{"formula": "the reaction Rh(C2H4)2(acac)* → Rh(CH3C(O)CHC(CH2)O)(C2H4)2* + H* on Rh(111) precovered with 6.4 CH3 per nm²", "case": "1.57 nm² cell, acac: acetylacetonate", "xc": "rev-vdW-DF2", "remark": "this method missed its lab check on clean surfaces' barriers; the barrier may be too high, as the path starts above the reactants' lowest state", "activation barrier relative to the adsorbed reactant [eV]": 1.02}
{"formula": "hafnium oxide", "sg": "P4₂/nmc", "case": "Sr_Hf defect, atoms exchanged with reservoirs of the pure elements", "xc": "rev-vdW-DF2 with HSE06 band edges", "remark": "not checked against measurements", "defect formation energy with EF halfway between the VBM and CBM [eV]": 3.10, "favoured charge state with the Fermi energy at the middle of the band gap [e]": -2}
{"formula": "a Si vacancy with added H near the interface of nitrided SiO2 on 4H-SiC(11-20)", "case": "2.2 Å into the 4H-SiC from interface 1", "xc": "DFT (r2SCAN)", "remark": "one site in one model; a nearby site is lower; a lower state of another sort isn't counted; not checked against measurements", "binding energy (positive if bound) relative to interstitial H 6.8 Å into the 4H-SiC, Fermi level at the CBM of 4H-SiC [eV]": 3.29}
{"formula": "gas-phase protolysis Ru(CH2CHCH2)2(cod) + CH3OH → Ru(CH2CHCH2)(CH3O)(cod) + CH3CHCH2", "case": "cod: 1,5-cyclooctadiene", "xc": "ωB97X-D3(BJ)", "d(Ru-C) for the reacting bond of reactant 1 [angstrom]": 2.17, "Ru–C Mayer bond order in the first reactant (reacting bond)": 1.85, "Ru partial charge in the first reactant (Hirshfeld scheme) [e]": 0.40, "H–O bond length (reacting bond, second reactant) [angstrom]": 0.96, "Mayer bond order of the reacting H-O bond in the second reactant": 0.98}
{"formula": "gallium nitride", "case": "Ca_Ga–Mn_Ga pair, spin state with total moment 3 μB for defect charge 0 and 4 μB for defect charge -1", "xc": "HSE06 + one-dimensional multiphonon theory", "remark": "such values missed their lab check badly, and real capture can be far faster", "direct nonradiative multiphonon electron capture cross section at T = 300 K, initial charge state 0 [cm²]": 5.8e-20, "direct nonradiative multiphonon electron capture cross section at T = 150 K, initial charge state 0 [cm²]": 3.5e-20, "direct nonradiative multiphonon electron capture cross section at T = 450 K, initial charge state 0 [cm²]": 1.4e-19, "electron capture coefficient Cn at 300 K by direct multiphonon capture, initial charge state 0 [cm³/s]": 1.5e-12, "thermal activation energy of σn near 300 K, electron capture at q = 0 [eV]": 0.04}
{"formula": "polar Pca2_1 Hf₀.₅Zr₀.₅O₂(001) slab between the (110) faces of two molybdenum electrodes shorted together", "case": "8-cation-layer monodomain film, cation-ordered, biaxially strained by +2%, sharp interfaces, bcc Mo electrodes strained to the film lattice, P referenced to cubic fluorite", "xc": "PBEsol with a finer k-mesh on r²SCAN+rVV10 geometries", "remark": "the same calculation in HSE06 missed its lab check", "n-type Schottky barrier with polarisation pointing towards the interface [eV]": 1.37}
{"formula": "rhombohedral barium titanate", "case": "Wᵢ defect", "xc": "DD-RSH-CAM", "remark": "a lower state may be missing; spin-orbit coupling matters here, and is left out; less sure for a partly filled d or f shell; an unsure finite-size correction; the guest may have taken a host atom's site; this method missed its lab check", "E(6+/5+) - E_VBM [eV]": 2.57, "E_CBM - E(6+/5+) [eV]": 2.62}
{"formula": "amorphous In-Ga-Zn oxide (In:Ga:Zn = 2:3:1)", "case": "Ga atom (bonded to 4 O; 3.82 Å from the defect) at an O vacancy (charge 0; the missing O was bonded to 2 Ga and 1 Zn; nearest metals Ga at 1.6 Å, Ga at 1.7 Å, Zn at 2.7 Å, Ga at 3.4 Å and Zn at 3.5 Å)", "xc": "HSE06 on r²SCAN geometries", "remark": "such values missed their lab check; a learned potential made the glass", "⁷¹Ga NMR quadrupolar coupling parameter C_Q [MHz]": 12.6}
{"formula": "dissociation of adsorbed AlH(CH₃)₂ into adsorbed AlH(CH₃) and CH₃ on the Al/Co-terminated CoAl(110) surface bearing 3.3 CH₂CHCH₂ per nm²", "case": "supercell area of 0.91 nm²", "xc": "r²SCAN+rVV10//rev-vdW-DF2", "remark": "the same calculation in rev-vdW-DF2 missed its lab check on clean surfaces' barriers; the saddle has no imaginary mode on a rigid slab; the energy of spin polarization is rev-vdW-DF2's; the barrier may be too low, as DFT didn't follow the whole path; the slab's lower magnetic state isn't used", "activation barrier relative to the adsorbed reactant [eV]": 0.95, "reverse barrier referenced to the products adsorbed separately [eV]": 1.89, "apparent activation barrier, referenced to the gas-phase reactant [eV]": -1.87}
{"formula": "In-Ga-Zn oxide (amorphous, 3:1:1 metal atomic ratio)", "case": "In atom (bonded to 5 O at 2.01 to 2.21 Å), quenched, defect-free, sample ID 6", "xc": "DFT (r2SCAN)", "remark": "such values missed their lab check, which had only other elements; a learned potential made the glass; the sign means little, as η is near 1", "quadrupole coupling constant C_Q of ¹¹⁵In [MHz]": 243, "EFG asymmetry parameter η": 0.97}
{"formula": "MgF₂(110) facet", "case": "reaction Mg(OCH3)2* → Mg vacancy + Mg(OCH3)2(g) at a top Mg atom (originally bonded to 5 F), 1.58 nm² supercell", "xc": "r²SCAN+rVV10", "remark": "not checked against measurements; a state may be metastable", "energy to desorb the etch product [eV]": 6.20}
{"formula": "h-boron nitride", "sg": "P6₃/mmc", "case": "Si_B–Hᵢ pair, at the measured lattice, charge +1, spin 1/2, about Cs symmetry, nucleus: N with 3 B at 1.45 to 1.46 Å, 2.84 Å from the atom with the most spin", "xc": "hybrid DFT (HSE06)", "remark": "this charge is never the stable one", "¹⁴N principal hyperfine coupling constant (smallest in magnitude) [MHz]": 12.6, "intermediate-magnitude principal value of the ¹⁴N hyperfine tensor [MHz]": 12.7, "¹⁴N hyperfine A-tensor eigenvalue with the largest absolute value [MHz]": 27.9, "core spin-polarisation contribution to the ¹⁴N Fermi contact term [MHz]": -4.65}
{"formula": "graphene (free-standing) with a six-atom, single-ring hole whose 6 rim atoms each bear one H, plus one F atom", "xc": "HSE06-D3(BJ) on r²SCAN+rVV10 geometries", "remark": "barely checked against measurements", "ΔE vs a pristine-sheet adatom (deepest site) [eV]": -1.22}
{"formula": "amorphous LaAlO3", "case": "reaction Al-O + NH3 → Al-NH2 + H-O of one molecule with one Al-O bond, at one 1.81 Å bond picked as typical, with the attacked Al bonded to 4 O, and the leaving O to 2 Al and 2 La at angles of 94°, 97° and 158° to the bond", "xc": "PBE0-D3(BJ) on r²SCAN+rVV10 geometries", "remark": "the same calculation in r2SCAN+rVV10 missed its lab check on reaction energies; a learned potential made the glass; other bonds change too; the search is unsure in glasses with a metal; the attacked bond doesn't fully break; the search may have missed a lower form", "ΔE_rxn (vs. free molecule + empty glass, negative = favourable) [eV]": 1.78}
{"formula": "In-Ga-Zn oxide (amorphous, 1:3:6 metal atomic ratio)", "case": "Zn atom (bonded to 4 O; 2.72 Å from the defect) at an O vacancy (charge 0; the missing O was bonded to 1 Ga and 3 Zn; nearest metals Ga at 1.6 Å, Zn at 1.7 Å, Zn at 1.8 Å, Zn at 2.7 Å and Zn at 3.0 Å)", "xc": "HSE06 on r²SCAN geometries", "remark": "such values missed their lab check; a learned potential made the glass", "C_Q (e²qQ/h) of ⁶⁷Zn [MHz]": 27.6}
{"formula": "the reaction CHNH2* → NH2* + CH* on Al/Ru-terminated RuAl(110)", "xc": "rev-vdW-DF2", "remark": "this method missed its lab check", "activation barrier relative to the adsorbed reactant [eV]": 0.44}